Calculated properties

harmonic transition-state theory on rev-vdW-DF2 predicts that SiH3CH3(a) → SiH2CH3(a) + H(a) on Si-terminated t-MoSi2(112) predosed to a coverage of 16.9 F atoms/nm² (1.24 nm² cell) (remark: this method missed its lab check on clean surfaces' barriers; the surface itself rearranges; the layer rearranges into a higher form than its reference, and a lower one may exist; an adsorbed state may be short-lived; the layer has a lower arrangement that the search missed; may include a further rebuilding of the surface; only an estimate, as no saddle converged) has a log10(k_rev/s⁻¹) at 300 °C, per site at unit coverages of 5.3.

harmonic transition-state theory on r²SCAN+rVV10//rev-vdW-DF2 predicts that SiH2I2(ads) → SiH2I(ads) + I(ads) on C54 TiSi2(111) (Si termination, CH3CH(CH3)O precoverage 4.4 nm⁻²) (1.36 nm² cell) (remark: the same calculation in rev-vdW-DF2 missed its lab check on clean surfaces' barriers; the surface itself rearranges; the layer rearranges into a higher form than its reference, and a lower one may exist; the layer has a lower arrangement that the search missed; counts from the reactant's rearranged layer; the top may be too high, as its layer is in a higher form than the reactant's; the search may have missed a lower arrangement of the layer; getting through the layer probably has a higher barrier; no saddle, and the path may rise further) has a log10(k_rev/s⁻¹) at 300 °C, per site at unit coverages of 1.4.

harmonic transition-state theory on r²SCAN+rVV10//rev-vdW-DF2 predicts that the reaction Rh(cod)(Cp)* + O* → Rh(cod)* + cyclo[CH(O)CHCHCHCH]* on Rh(211) (cod: 1,5-cyclooctadiene) (remark: the same calculation in rev-vdW-DF2 missed its lab check on barriers; only an estimate, as no saddle converged; the slab's lower magnetic state isn't used) has a log10(k_rev/s⁻¹) at 300 °C, per site at unit coverages of -4.2.

harmonic transition-state theory on optB88-vdW//rev-vdW-DF2 gives the step O3* → O2* + O* on hfac-precovered Ir(111) (1.9 hfac/nm²) (1.61 nm² cell, hfac: hexafluoroacetylacetonate) (remark: the same calculation in rev-vdW-DF2 missed its lab check on clean surfaces' barriers; no saddle, as the path falls straight to the products) a log10(k_rev/s⁻¹) at 300 °C, per site at unit coverages of -4.2 and a common logarithm of the reaction probability per surface collision from the gas phase at 300 °C, layer blocking not included of 0.0.

harmonic transition-state theory on optB88-vdW//rev-vdW-DF2 gives COH* decomposition to OH* + C* on Si-terminated HfSi (210) (axes ordered b < c < a) (remark: the same calculation in rev-vdW-DF2 missed its lab check on barriers; the surface itself rearranges) a log10(k_rev/s⁻¹) at 300 °C, per site at unit coverages of -3.3.

harmonic transition-state theory on optB88-vdW//rev-vdW-DF2 predicts that the dissociation of Si3H8* into SiH3SiH2* and SiH3* on the Si-terminated Mo3Si(110) slab precovered by CO at 3.0 per nm² (1.35 nm² cell) (remark: the same calculation in rev-vdW-DF2 missed its lab check on clean surfaces' barriers; an adsorbate has partly split) has a log10(k_rev/s⁻¹) at 300 °C, per site at unit coverages of 2.5.

harmonic transition-state theory on optB88-vdW//rev-vdW-DF2 gives the reaction BH3* + I* → BH2* + HI* on Mo(321) precovered with 6.3 I per nm² (1.11 nm² cell) (remark: the same calculation in rev-vdW-DF2 missed its lab check on clean surfaces' barriers; an adsorbed state may be short-lived; the barrier may be too high, as the path starts above the reactants' lowest state; the layer rearranges into a higher form than its reference, and a lower one may exist) a log10(k_rev/s⁻¹) at 300 °C, per site at unit coverages of 5.4.

harmonic transition-state theory on optB88-vdW//rev-vdW-DF2 predicts that the reaction Si2H6* → 2 SiH3* on Ru/Si-terminated CsCl-type RuSi(110) precovered with 3.1 PF3 per nm² (0.97 nm² cell) (remark: the same calculation in rev-vdW-DF2 missed its lab check on clean surfaces' barriers; the barrier may be too low, as DFT didn't follow the whole path) has a log10(k_rev/s⁻¹) at 300 °C, per site at unit coverages of 0.9 and a common logarithm of the reaction probability per surface collision from the gas phase at 300 °C, layer blocking not included of 0.0.

harmonic transition-state theory on optB88-vdW//rev-vdW-DF2 gives the splitting of SiH3CH3* into CH3* and SiH3* on the silicon-terminated (10-12) face of NbSi2 already carrying 16.3 adsorbed fluorine atoms per square nanometer (1.53 nm² cell) (remark: the same calculation in rev-vdW-DF2 missed its lab check on clean surfaces' barriers; the surface itself rearranges; the layer rearranges into a higher form than its reference, and a lower one may exist; the layer has a lower arrangement that the search missed; may include a further rebuilding of the surface; a lower path, on which other bonds change too, may exist) a log10(k_rev/s⁻¹) at 300 °C, per site at unit coverages of -22.8.

harmonic transition-state theory on r²SCAN+rVV10//rev-vdW-DF2 gives dissociation of adsorbed SiH2Cl2 into adsorbed SiHCl2 and adsorbed H on Ni-terminated δ-Ni2Si(100), axes ordered b < a < c, at a PF3 precoverage of 2.9 nm⁻² (1.05 nm² cell) (remark: the same calculation in rev-vdW-DF2 missed its lab check on clean surfaces' barriers; the layer rearranges into a higher form than its reference, and a lower one may exist) a log10(k_rev/s⁻¹) at 300 °C, per site at unit coverages of 8.2 and a common logarithm of the reaction probability per surface collision from the gas phase at 300 °C, layer blocking not included of 0.0.

harmonic transition-state theory on RPBE//rev-vdW-DF2 predicts that Al(iPr-amd)(CH3)2* -> Al(CH3)2* + iPr-amd* on the Al-terminated (10-11) surface of Ni2Al3 (iPr-amd: N,N'-diisopropylacetamidinate) (remark: the saddle has no imaginary mode on a rigid slab; the barrier may be far too high, as the path may not begin at the reactant's lowest pose; the saddle is mainly another motion than the bond's breaking) has a log10(k_rev/s⁻¹) at 300 °C, per site at unit coverages of 0.1 and a base-10 logarithm of the reactive sticking coefficient at 300 °C of -15.9.

harmonic transition-state theory on r²SCAN+rVV10//rev-vdW-DF2 predicts that the reaction Ru(C2H5)Cp(CO)* → Ru(C2H5)(CO)* + (Cp)* on Ru(10-11) (remark: the same calculation in rev-vdW-DF2 missed its lab check on barriers; only an estimate, as no saddle converged) has a log10(k_rev/s⁻¹) at 300 °C, per site at unit coverages of 7.6.

harmonic transition-state theory on optB88-vdW//rev-vdW-DF2 gives the reaction Mo(NH3)(CO)6* → Mo(CO)6* + NH3* on Mo/N-terminated β-Mo2N(001) (remark: the same calculation in rev-vdW-DF2 missed its lab check on barriers; the program warned about an electronic state; only an estimate, as no saddle converged) a log10(k_rev/s⁻¹) at 300 °C, per site at unit coverages of -9.5.

harmonic transition-state theory on r²SCAN+rVV10//rev-vdW-DF2 predicts that the reaction Al(C2H5)(Cp)* → Al(C2H5)* + (Cp)* on Al/Ru-terminated RuAl(110) (remark: the same calculation in rev-vdW-DF2 missed its lab check on barriers; the slab's lower magnetic state isn't used) has a log10(k_rev/s⁻¹) at 300 °C, per site at unit coverages of 7.4.

harmonic transition-state theory on optB88-vdW//rev-vdW-DF2 predicts that the reaction MoCl4* + Si* → MoCl3* + SiCl* on Si-terminated Mo5Si3(110) (remark: the same calculation in rev-vdW-DF2 missed its lab check on barriers; the barrier may be far too high, as the path may not begin at the reactant's lowest pose; the path may not begin at the reactant's pose) has a log10(k_rev/s⁻¹) at 300 °C, per site at unit coverages of -4.0.

harmonic transition-state theory on optB88-vdW//rev-vdW-DF2 gives Si3H8* dissociating to SiH3SiH2SiH2* + H* on Co/Si-terminated CoSi(100) at 3.2 Me-amd/nm² (1.56 nm² cell, Me-amd: N,N'-dimethylacetamidinate) (remark: the same calculation in rev-vdW-DF2 missed its lab check on clean surfaces' barriers; the layer rearranges into a lower form than its reference; the layer has a lower arrangement that the search missed) a log10(k_rev/s⁻¹) at 300 °C, per site at unit coverages of 5.5.

harmonic transition-state theory on RPBE//rev-vdW-DF2 gives the reaction SiH3CH3* → SiH2CH3* + H* on Si-terminated CoSi2(111) precovered with 5.4 CH3 per nm² (1.12 nm² cell) (remark: the surface itself rearranges; DFT didn't follow the whole path) a log10(k_rev/s⁻¹) at 300 °C, per site at unit coverages of 0.5 and a common logarithm of the reaction probability per surface collision from the gas phase at 300 °C, layer blocking not included of -11.8.

harmonic transition-state theory on r²SCAN+rVV10//rev-vdW-DF2 gives CH3Br* → CH3* + Br* on the Sc/Si-terminated ScSi(010) surface (lattice constants c < a < b) (remark: the same calculation in rev-vdW-DF2 missed its lab check on barriers) a log10(k_rev/s⁻¹) at 300 °C, per site at unit coverages of -12.1 and a base-10 logarithm of the reactive sticking coefficient at 300 °C of 0.0.

harmonic transition-state theory on RPBE//rev-vdW-DF2 predicts that the elementary step *CH3F → *CH3 + *F on the Ni/Si-terminated (010) facet of NiSi in the cell setting with b < a < c (remark: a structure isn't fully relaxed) has a log10(k_rev/s⁻¹) at 300 °C, per site at unit coverages of -13.0 and a base-10 logarithm of the reactive sticking coefficient at 300 °C of -8.3.

harmonic transition-state theory on RPBE//rev-vdW-DF2 gives the reaction IrCp(CO)2* → Ir(cyclo[CCHCHCHCH])(CO)2* + H* on Si-terminated IrSi(011) (axes b < a < c) (remark: an adsorbate's ring lies on the surface, and has nearly left its metal) a log10(k_rev/s⁻¹) at 300 °C, per site at unit coverages of 4.4.

harmonic transition-state theory on r²SCAN+rVV10//rev-vdW-DF2 predicts that loss of the cyclo-C(CH2)CHCHCHCH ligand from Pt(cyclo-C(CH2)CHCHCHCH)(CH3)3* to the Pt(111) surface, leaving Pt(CH3)3* (remark: the same calculation in rev-vdW-DF2 missed its lab check on barriers) has a log10(k_rev/s⁻¹) at 300 °C, per site at unit coverages of -1.5.

harmonic transition-state theory on optB88-vdW//rev-vdW-DF2 gives the reaction Al(C2H5)* → Al* + C2H5* on Al-terminated Al3Ti(110) precovered with 10.7 C per nm² (1.4 nm² cell) (remark: the same calculation in rev-vdW-DF2 missed its lab check on clean surfaces' barriers; the surface itself rearranges; the layer rearranges into a lower form than its reference; the layer has a lower arrangement that the search missed; may include a further rebuilding of the surface) a log10(k_rev/s⁻¹) at 300 °C, per site at unit coverages of 6.0.

harmonic transition-state theory on r²SCAN+rVV10//rev-vdW-DF2 gives the reaction NiCp(NO)* + H* → Ni(NO)* + CpH* on Ni(111) (remark: the same calculation in rev-vdW-DF2 missed its lab check on barriers; a ligand is bound by another atom than usual; the path's real top is probably higher; only an estimate, as no saddle converged) a log10(k_rev/s⁻¹) at 300 °C, per site at unit coverages of 7.5.

harmonic transition-state theory on rev-vdW-DF2 predicts that dissociation of adsorbed Al(CH3CH(CH2)CH3)(cyclopentadienyl) into adsorbed Al(CH3CH(CH2)CH3) and adsorbed cyclopentadienyl on the Al-terminated (100) surface of NiAl (remark: this method missed its lab check on barriers; no saddle, as the path falls straight to the products) has a log10(k_rev/s⁻¹) at 300 °C, per site at unit coverages of 1.9.

harmonic transition-state theory on RPBE//rev-vdW-DF2 predicts that the reaction AlH(CH3)2* → Al(CH3)2* + H* on Al-terminated γ-TiAl(110) precovered with 17.5 F per nm² (1.37 nm² cell) (remark: the surface itself rearranges; the layer has a lower arrangement that the search missed; the barrier may be too high, as the path starts above the reactants' lowest state; the layer rearranges into a higher form than its reference, and a lower one may exist; the search may have missed a lower arrangement of the layer; may include a further rebuilding of the surface) has a log10(k_rev/s⁻¹) at 300 °C, per site at unit coverages of -9.0.

harmonic transition-state theory on RPBE//rev-vdW-DF2 predicts that SiH2Cl2* dissociation into SiH2Cl* and Cl* on Si-terminated TaSi2(10-12) with 6.5 preadsorbed I atoms per nm² (1.53 nm² cell) (remark: the surface itself rearranges; an adsorbed state may be short-lived; the layer rearranges into a higher form than its reference, and a lower one may exist; the search may have missed a lower arrangement of the layer) has a log10(k_rev/s⁻¹) at 300 °C, per site at unit coverages of 9.3.

harmonic transition-state theory on RPBE//rev-vdW-DF2 gives the reaction ZrCp2Cl* + Al(CH3)3Cl* → Zr(CH3)Cp2Cl* + Al(CH3)2Cl* on Al-terminated D023-ZrAl3(110) (remark: only an estimate, as no saddle converged) a log10(k_rev/s⁻¹) at 300 °C, per site at unit coverages of 3.2.

harmonic transition-state theory on rev-vdW-DF2 predicts that the reaction AlH(CH3)2* → Al(CH3)2* + H* on Al-terminated Al3Ta(110) precovered with 3.6 N(CH3)2 per nm² (1.4 nm² cell) (remark: this method missed its lab check on clean surfaces' barriers; the layer rearranges into a higher form than its reference, and a lower one may exist) has a log10(k_rev/s⁻¹) at 300 °C, per site at unit coverages of 7.0.

harmonic transition-state theory on RPBE//rev-vdW-DF2 gives the reaction Ti(CH3)2Cp2* → Ti(CH3)Cp2* + CH3* on N/Ti-terminated TiN(100) (remark: the barrier may be too low, as DFT didn't follow the whole path) a log10(k_rev/s⁻¹) at 300 °C, per site at unit coverages of 13.1 and a base-10 logarithm of the reactive sticking coefficient at 300 °C of -12.0.

harmonic transition-state theory on rev-vdW-DF2 predicts that the reaction step from Al(CH3)3* and WOF4* to Al(CH3)3F* and WOF3* on the W(110) facet (remark: this method missed its lab check on barriers; a pose with a barely broken bond is lower; further bonds break past the saddle) has a log10(k_rev/s⁻¹) at 300 °C, per site at unit coverages of 5.3.

harmonic transition-state theory on optB88-vdW//rev-vdW-DF2 predicts that the reaction CuH* + H* → Cu* + H2* on Al/Cu-terminated η2-CuAl(001) (axes b < c < a) (remark: the same calculation in rev-vdW-DF2 missed its lab check on barriers; the saddle is only one stage's, and another may be higher; DFT didn't follow the whole path) has a log10(k_rev/s⁻¹) at 300 °C, per site at unit coverages of 9.9.

harmonic transition-state theory on r²SCAN+rVV10//rev-vdW-DF2 gives HCN(ads) → CH(ads) + N(ads) on tetragonal WSi2(112) (Si termination, N precoverage 12.1 nm⁻²) (1.24 nm² cell) (remark: the same calculation in rev-vdW-DF2 missed its lab check on clean surfaces' barriers; the surface itself rearranges; the layer rearranges into a higher form than its reference, and a lower one may exist; the layer has a lower arrangement that the search missed; the barrier may be too high, as the path starts above the reactants' lowest state; the saddle has no imaginary mode on a rigid slab; counts from the reactant's rearranged layer; the top may be too high, as its layer is in a higher form than the reactant's; may include a further rebuilding of the surface; a lower path, on which other bonds change too, may exist; the barrier may be too low, as DFT didn't follow the whole path) a log10(k_rev/s⁻¹) at 300 °C, per site at unit coverages of -9.3.